Simulation summary

compound; symmetry; method; result
Ba2Pd4GeBi3; P-4m2; r2SCAN+rVV10; "unscreened plasma energy of free electrons 4.23 eV; least unscreened plasma energy over polarisations 2.30 eV; lowest plasmon 10.88 eV; plasmonic quality −ε1/ε2 at 633 nm 0.76; sunlight absorbed by an opaque piece 41 %; daylight through a 10 nm film 55 %"
CaYZn; I4mm; DFT (r2SCAN); "wavelength (dip in reflectance) 410 nm; reflectance (dip in reflectance) 39 %"
V3C2; Cmcm; DFT (r2SCAN); volume 9.7 Å³/atom
MnPt6Al; P4/mmm; DFT (r2SCAN); "shear modulus 86.5 GPa; Young's modulus 231 GPa; Poisson ratio 0.34; density 17.5 g/cm³; hydrostatic bulk modulus 236 GPa; universal anisotropy index 0.39"
Na3PaS4; P2/c; r2SCAN shifted to the HSE06 gap; "refractive index at 589 nm (at 3° from a) 2.28; refractive index at 589 nm (along b) 2.39; refractive index at 589 nm (nearly perpendicular to the ab plane) 2.44"
RbVOF3; Pbam; r2SCAN+U; "electrons per atom (filled shells, F 2p) 5.7; band centre from the valence band top (filled shells, F 2p) -4.46 eV"
Sc2Mn2Ge2C; C2/m; DFT (r2SCAN); "electrons per atom (filled shells, Ge 4p) 3.2; band centre from the Fermi level (filled shells, Ge 4p) -3.45 eV; electrons per atom (filled shells, C 2p) 3.5; band centre from the Fermi level (filled shells, C 2p) -3.71 eV"
RbAsF6; R-3; DFT (r2SCAN); "elastic constant (C11) 36.8 GPa; elastic constant (C12) 10.7 GPa; elastic constant (C13) 7.4 GPa; elastic constant (C33) 41.6 GPa; elastic constant (C44) 5.7 GPa; elastic constant (C14) 1.5 GPa"
Ca2TaPt4Ge3; P-4m2; DFT (r2SCAN); "electrons per atom (filled shells, Ge 4p) 3.2; band centre from the Fermi level (filled shells, Ge 4p) -3.88 eV"
Ca2Pd3Sb2; C2/m; DFT (r2SCAN); "elastic constant (C11) 106 GPa; elastic constant (C12) 64.2 GPa; elastic constant (C13) 48.9 GPa; elastic constant (C22) 113 GPa; elastic constant (C23) 57.5 GPa; elastic constant (C33) 136 GPa"
Ta3MoS6; P6_322; DFT (r2SCAN); states at Fermi level with spin-orbit coupling 0.11 per eV per atom
CoNi2Pt8; C2/m; DFT (r2SCAN); formation energy -0.09 eV/atom